Relaxed structures from a DFT study of the aqueous equilibrium [Sc(C6H6O7)(H2O)4]⁺ ⇌ [Sc(C6H5O7)(H2O)4] + H⁺; ligand, in any protonation state: citrate

They can include metastable forms and fragments. Learned potentials proposed many of the starting structures.

A dissolved species (6 C, 14 H, 11 O and 1 Sc atoms, charge +1, singlet), relaxed in B3LYP-D4 in a continuum of water:
32
pbc="F F F"
Sc -1.192 -0.519 -0.942
O 0.054 -0.194 0.895
C 1.414 0.125 0.536
C 2.134 -1.183 0.184
C 1.533 -2.057 -0.915
O 0.296 -1.876 -1.246
O 2.236 -2.937 -1.424
C 2.124 0.801 1.715
C 1.399 2.02 2.222
O 2.192 2.927 2.77
O 0.182 2.149 2.165
C 1.353 1.056 -0.707
O 0.266 0.961 -1.385
O 2.307 1.784 -0.989
H 3.176 -0.961 -0.083
H 2.164 -1.808 1.093
H 2.172 0.091 2.558
H 3.154 1.057 1.441
O -1.721 0.296 -2.921
O -2.207 -1.598 0.709
O -2.589 -1.979 -1.887
O -2.499 1.09 -0.197
H -0.288 0.579 1.407
H 1.663 3.667 3.128
H -1.309 1.144 -3.153
H -2.629 0.318 -3.264
H -3.175 -1.676 0.737
H -1.916 -1.436 1.621
H -2.542 -2.139 -2.844
H -2.695 -2.852 -1.476
H -2.712 1.147 0.749
H -2.345 2.001 -0.497

A dissolved species (6 C, 16 H, 12 O and 1 Sc atoms, charge +1, singlet), relaxed in B3LYP-D4 in a continuum of water:
35
pbc="F F F"
Sc -1.102 0.592 -0.982
O 2.359 -0.805 2.678
C 1.642 -0.339 1.536
C 2.282 0.993 1.056
C 1.385 1.832 0.164
O 0.87 1.243 -0.865
O 1.136 3.016 0.446
C 1.75 -1.442 0.467
C 1.063 -2.725 0.871
O 0.208 -3.28 0.192
O 1.428 -3.255 2.029
C 0.167 -0.079 1.961
O -0.696 0.108 1.036
O -0.084 -0.054 3.172
H 3.206 0.754 0.507
H 2.545 1.581 1.944
H 2.822 -1.661 0.336
H 1.354 -1.108 -0.493
O -3.101 0.507 0.089
O -1.378 2.731 -0.599
O -0.204 0.38 -3.026
O -1.339 -1.559 -1.227
O -2.706 0.897 -2.511
H 1.835 -0.531 3.457
H 2.009 -2.614 2.51
H -2.931 0.203 0.996
H -3.799 -0.07 -0.261
H -2.146 3.055 -0.102
H -0.567 3.134 -0.201
H -0.531 -0.29 -3.647
H 0.765 0.314 -3.034
H -0.759 -2.208 -0.75
H -1.463 -1.908 -2.123
H -2.459 1.302 -3.358
H -3.562 1.285 -2.269

A dissolved species (6 C, 18 H, 13 O and 1 Sc atoms, charge +1, singlet), relaxed in B3LYP-D4 in a continuum of water:
38
pbc="F F F"
Sc 0.983 0.724 -0.597
O -0.71 -0.037 0.266
C -0.657 -1.192 1.06
C -1.624 -1.071 2.261
C -1.527 0.237 3.02
O -1.351 1.319 2.27
O -1.649 0.327 4.232
C -0.996 -2.447 0.202
C -2.261 -2.244 -0.588
O -2.039 -1.866 -1.858
O -3.387 -2.391 -0.151
C 0.805 -1.379 1.551
O 1.649 -0.615 0.963
O 1.087 -2.22 2.416
H -2.659 -1.121 1.885
H -1.482 -1.904 2.959
H -1.132 -3.316 0.859
H -0.167 -2.639 -0.489
O 3.309 0.909 -0.419
O 1.783 -1.074 -1.688
O -0.622 2.433 -0.907
O -0.236 0.271 -2.516
O 1.774 2.253 -2.076
O 1.327 2.179 1.116
H -1.168 0.98 1.318
H -2.892 -1.742 -2.319
H 3.649 1.801 -0.241
H 3.575 0.375 0.347
H 2.608 -1.471 -1.37
H 1.844 -1.039 -2.655
H -1.522 2.146 -0.683
H -0.487 3.255 -0.408
H -0.865 -0.456 -2.33
H -0.784 1.02 -2.798
H 1.143 2.637 -2.705
H 2.575 2.05 -2.584
H 0.603 2.203 1.765
H 1.506 3.106 0.889

A dissolved species (6 C, 16 H, 12 O and 1 Sc atoms, charge +1, singlet), relaxed in B3LYP-D4 in a continuum of water:
35
pbc="F F F"
Sc -1.112 0.553 -0.941
O 2.446 -0.822 2.553
C 1.68 -0.32 1.458
C 2.25 1.064 1.042
C 1.328 1.912 0.183
O 0.808 1.347 -0.857
O 1.073 3.086 0.501
C 1.817 -1.352 0.322
C 1.205 -2.694 0.639
O 0.419 -3.272 -0.1
O 1.57 -3.257 1.784
C 0.209 -0.144 1.941
O -0.685 0.086 1.057
O -0.006 -0.212 3.157
H 3.188 0.896 0.488
H 2.486 1.621 1.958
H 2.897 -1.509 0.163
H 1.398 -0.982 -0.615
O -3.185 0.482 -0.057
O -1.493 2.661 -0.383
O -0.039 -0.184 -2.749
O -1.543 -1.612 -1.1
O -2.483 1.079 -2.607
H 1.939 -0.604 3.361
H 2.112 -2.611 2.304
H -3.215 0.14 0.851
H -3.891 0.023 -0.542
H -2.232 2.87 0.209
H -0.688 3.104 -0.023
H 0.642 0.387 -3.139
H -0.511 -0.606 -3.484
H -0.793 -2.216 -0.875
H -2.288 -1.922 -0.561
H -2.109 1.285 -3.479
H -3.193 1.723 -2.455

A dissolved species with 12 outer waters (6 C, 38 H, 23 O and 1 Sc atoms, charge +1, singlet), relaxed in B3LYP-D4 in a continuum of water:
68
pbc="F F F"
Sc -0.05 -1.216 -0.71
O 1.219 -0.978 1.131
C 2.618 -0.874 0.836
C 3.157 -2.295 0.638
C 2.427 -3.176 -0.38
O 1.278 -2.799 -0.829
O 2.959 -4.243 -0.713
C 3.343 -0.161 1.994
C 2.702 1.178 2.283
O 3.494 2.214 2.273
O 1.486 1.259 2.488
C 2.759 -0.067 -0.479
O 1.695 0.019 -1.176
O 3.854 0.427 -0.792
H 4.219 -2.253 0.359
H 3.1 -2.821 1.605
H 3.242 -0.783 2.898
H 4.406 -0.048 1.758
O -0.153 -0.814 -2.849
O -1.289 -1.67 1.011
O -1.64 -2.545 -1.488
O -1.05 0.734 -0.518
H 0.97 -0.199 1.687
H 2.961 3.095 2.349
H 0.469 -0.232 -3.367
H -1.014 -0.837 -3.319
H -2.255 -1.469 0.943
H -1.04 -1.477 1.952
H -2.152 -2.232 -2.27
H -2.286 -3.013 -0.908
H -1.152 1.102 0.41
H -0.586 1.445 -1.027
O 0.087 3.999 0.612
H -0.511 3.372 1.065
H 0.346 3.531 -0.211
O -1.268 1.817 1.885
H -0.449 1.572 2.35
H -2.007 1.369 2.362
O -3.254 0.308 3.039
H -3.644 -0.226 2.308
H -3.996 0.633 3.57
O -3.978 -1.146 0.807
H -4.103 -2.078 0.529
H -3.992 -0.607 -0.019
O 2.2 4.429 2.259
H 1.415 4.284 1.662
H 1.828 4.691 3.116
O -2.782 -1.137 -3.506
H -3.264 -0.51 -2.913
H -3.363 -1.336 -4.254
O 0.642 2.498 -1.704
H 0.546 2.769 -2.629
H 1.237 1.716 -1.711
O -3.633 0.422 -1.444
H -2.718 0.648 -1.148
H -4.106 1.266 -1.515
O 1.474 0.624 -4.41
H 2.28 1.02 -3.99
H 1.016 1.365 -4.833
O 3.745 1.63 -3.257
H 3.797 1.225 -2.354
H 3.672 2.583 -3.098
O -0.934 -1.068 3.619
H -1.044 -1.84 4.193
H -1.801 -0.603 3.638
O -3.61 -3.789 -0.007
H -4.203 -4.349 -0.532
H -3.316 -4.351 0.728

A dissolved species with 12 outer waters (6 C, 40 H, 24 O and 1 Sc atoms, charge +1, singlet), relaxed in B3LYP-D4 in a continuum of water:
71
pbc="F F F"
Sc -0.155 -0.174 -0.455
O 1.548 -0.163 1.117
C 2.763 0.386 0.582
C 3.513 -0.766 -0.099
C 2.635 -1.676 -0.951
O 1.452 -1.297 -1.244
O 3.102 -2.767 -1.338
C 3.607 0.985 1.717
C 2.862 2.018 2.53
O 3.602 2.992 2.993
O 1.652 1.923 2.76
C 2.375 1.483 -0.447
O 1.167 1.47 -0.838
O 3.234 2.297 -0.834
H 4.317 -0.369 -0.737
H 3.994 -1.39 0.669
H 3.883 0.177 2.415
H 4.535 1.41 1.318
O -0.385 0.316 -2.635
O -0.798 -1.359 1.351
O -1.055 -2.07 -1.286
O -0.803 1.541 0.955
H 1.29 0.42 1.865
H 3.067 3.638 3.571
H -0.391 1.29 -2.844
H -1.204 -0.049 -3.035
H -1.774 -1.495 1.379
H -0.572 -0.972 2.238
H -1.88 -2.41 -0.91
H -0.427 -2.834 -1.319
H -1.5 1.367 1.641
H -0.067 1.97 1.424
O -2.439 0.217 -0.754
H -2.734 -0.134 -1.634
H -2.609 1.185 -0.805
O -3.52 -1.12 1.332
H -4.297 -1.685 1.212
H -3.364 -0.651 0.477
O -0.999 -4.865 -3.372
H -1.164 -5.82 -3.382
H -0.408 -4.711 -2.599
O -3.265 -3.337 -3.551
H -2.452 -3.892 -3.439
H -3.883 -3.659 -2.877
O -2.898 -0.671 -3.267
H -3.526 -0.231 -3.859
H -3.035 -1.649 -3.385
O 2.023 3.982 -2.677
H 2.475 3.413 -2.005
H 2.056 4.878 -2.31
O -2.234 3 -0.893
H -1.653 2.774 -0.134
H -2.824 3.702 -0.581
O 2.37 4.739 4.484
H 1.974 4.344 5.278
H 1.629 5.169 4.027
O 0.669 -4.238 -1.272
H 1.541 -3.81 -1.434
H 0.583 -4.262 -0.287
O -0.536 2.967 -3.126
H 0.341 3.369 -2.919
H -1.109 3.154 -2.351
O -2.674 0.99 2.841
H -3.189 0.257 2.431
H -3.316 1.656 3.129
O -0.415 -0.262 3.819
H 0.31 0.382 3.861
H -1.224 0.281 3.694
O 0.416 -3.886 1.426
H -0.032 -3.009 1.42
H -0.174 -4.468 1.928
